Calculated properties

formula; space group; system; functional; result
LaTa2Ir2; #139; Co_Ir, 1 in 10; r²SCAN; DOS near EF (about ±0.4 eV) 0.590 states/eV per atom
Ba3Sr3Ca8; #2; V_Ca^{0} (next to 4 Ba, 6 Ca and 2 Sr), 28-atom cell; HSE06; DOS near EF (about ±0.4 eV) 1.068 states/eV per atom
SrAu2Ag2; #139; Pd_Ag, 1 in 10; r2SCAN+SOC; DOS near EF (about ±0.4 eV) 0.303 states/eV per atom
Ti4IrCo; #123; Hf_Ti (next to 4 Co, 1 Ir and 9 Ti), 1 in 16; r²SCAN; "DOS near EF (about ±0.4 eV) 0.700 states/eV per atom; spin polarization near EF 3.45 %; total spin moment per cell 2.356 μ_B; maximum atom-resolved spin moment 1.240 μ_B"
IrPt2NiAl4; #42; -; vdW-DF2; DOS near EF (about ±0.4 eV) 0.338 states/eV per atom
Pd9Te16N2; #160; far pair; HSE06; DOS near EF (about ±0.4 eV) 0.415 states/eV per atom
Ca2Zn2In; #127; Ag_In, 1 in 6; LDA; DOS near EF (about ±0.4 eV) 0.614 states/eV per atom
ZrTi2VSi8; #38; v_Si^{0} (next to 8 Si, 2 Ti, 1 V and 1 Zr), 36-atom cell; r2SCAN+rVV10+SOC; DOS near EF (about ±0.4 eV) 0.311 states/eV per atom
V2Pd9Ni; #123; -; r2SCAN+rVV10; "DOS near EF (about ±0.4 eV) 0.967 states/eV per atom; spin polarization near EF 21.18 %; maximum atom-resolved spin moment 1.537 μ_B"
CoNi3Ge2Si2; #38; -; LDA; DOS near EF (about ±0.4 eV) 0.282 states/eV per atom
TaNbCo3Al3; #99; V_Al^{0} (12-fold site), 32-atom cell; HISS; "DOS near EF (about ±0.4 eV) 0.364 states/eV per atom; spin polarization near EF 5.66 %; total spin moment per cell 20.97 μ_B; maximum atom-resolved spin moment 2.215 μ_B"
Ag4Zn8Ga; Pmm2; Cd substituting for Ag (site 3 of 4), 25% Cd; HSE06; DOS near EF (about ±0.4 eV) 0.217 states/eV per atom